Compound & Space group & Case & Theory & Remark & Result \\
\hline
Ti4Ni2C & Fd-3m & - & DFT-r2SCAN & - & shear modulus μ 90 GPa; tensile modulus 233 GPa \\
Hf3SiO8 & P-43m & (100) surface & DFT-r2SCAN & - & surface energy σ 1.65 J/m2 \\
Ce8Gd2O19 & P-4m2 & - & r2SCAN+U & - & shear modulus μ 72 GPa; tensile modulus 190 GPa \\
TlGe$_3$SbTe$_5$ & R3m, #160 & - & GLLB-SC & - & calculated E$_g$,dir − E$_g$ (GLLB-SC) 0.13 eV \\
AgBiS$_2$ (silver bismuth sulfide) & R-3m, #166 & - & DFT-r2SCAN & - & total magnetic moment per atom 0.00 μ_B/atom \\
D022 VPt3 & I4/mmm & (111) surface & DFT-r2SCAN & - & WF 4.98 eV \\
RhPS(110) surface & P2$_1$3, #198 & - & r2SCAN+rVV10 & - & surface energy σ 2.10 J/m2 \\
CaPrNi$_2$O$_6$(101) surface & P2$_1$/m, #11 & - & DFT-r2SCAN & - & surface energy σ 1.46 J/m2 \\
SrCo$_2$F$_6$ & P-31m, #162 & - & r2SCAN+U & the magnetic order is undecided & total magnetic moment per atom 0.67 μ_B/atom \\
Zr$_2$Co$_{17}$ & R-3m, #166 & - & the RPA on the volume (on r2SCAN's orbitals) & - & RPA equilibrium volume 12.28 Å³ per atom \\
CsPr$_2$Ag$_3$Te$_5$ & Cmcm, #63 & - & DFT-HSE06 & 4f levels left out & calculated energy band gap 1.54 eV \\
orthorhombic La$_2$CoO$_4$ & - & - & r2SCAN+U & - & calculated energy band gap 2.50 eV \\